First-principles data

PW91 run on NbTaN(11-20) (P3m1, #156), 6.2 Å film finished: density of states N(E) averaged over approximately EF ± 0.2 eV = 0.708 states/eV per atom
DFT (PBEsol) run on Ni5Pd4Fe2Mn (Pmm2, #25), Co atom occupying a Ni lattice site (Co_{Ni}) (next to 4 Fe, 4 Ni and 4 Pd), 5% Co finished: unit-cell parameter a = 3.633 Å, b = 3.665 Å, lattice constant c = 11.07 Å, mean distance between the dopant and its 12 nearest neighbours = 2.554 Å, ΔV/V (per-atom volumes) = -0.019 %
DFT (PBEsol) run on SnSiGe2 (R3m), neutral O interstitial, 32-atom cell, from the pure elements finished: defect formation enthalpy ΔHf = -2.53 eV
DFT (PBEsol) run on ordered Cd0.5Hg0.5Te (P3m1, #156), neutral Cd vacancy (V_{Cd}), 36-atom cell finished: average nearest-neighbor outward relaxation at the defect site = -0.295 Å, maximum host-atom displacement Δr_max = 0.322 Å
PET-MAD-S 1.6 (machine-learned potential) run on Hg3S2Se (Cm, #8) finished: heat of formation = -0.23 eV/atom
r2SCAN meta-GGA run on VTaN2 (Cm, #8), C atom occupying a N lattice site (C_{N}) (site 2 of 6), 16.7% C finished: unit-cell parameter a = 10.18 Å, b = 5.631 Å, lattice constant c = 5.094 Å, mean distance between the dopant and its 5 nearest neighbours = 2.086 Å, ΔV/V (per-atom volumes) = 0.800 %
r2SCAN meta-GGA run on galaxite (manganese(II) aluminate), neutral Al vacancy (V_{Al}), 28-atom cell, from the pure elements finished: defect formation enthalpy ΔHf = 8.12 eV
HSE06@PBE run on GaAuO3(010) (Cc, #9), 18.8 Å film finished: CBM depth below vacuum = 4.57 eV